First-principles data

When Bi2MgTiO6 (R3) is calculated with r²SCAN, the mean Bader basin volume (Bi) is 17.9 Å³, the mean Bader basin volume (Mg) is 4.6 Å³, the mean Bader basin volume (Ti) is 7.0 Å³ and the mean Bader basin volume (O) is 13.1 Å³.
We ran r²SCAN on monoclinic Rh$_3$CoSb$_4$ (Pm) and found that its mean Bader basin volume (Co) is 12.9 Å³, its mean Bader basin volume (Rh) is 17.9 Å³ and its mean Bader basin volume (Sb) is 20.6 Å³.
When tetragonal TbB$_2$C$_2$ (P4/mbm) is calculated with r²SCAN, the mean Bader basin volume (Tb) is 14.9 Å³, the mean Bader basin volume (B) is 3.6 Å³ and the mean Bader basin volume (C) is 14.6 Å³.
We ran r²SCAN on cubic ZnAuMgCa (F$\bar{4}$3m) and found that its mean Bader basin volume (Ca) is 13.0 Å³, its mean Bader basin volume (Mg) is 7.5 Å³, its mean Bader basin volume (Au) is 35.5 Å³ and its mean Bader basin volume (Zn) is 26.3 Å³.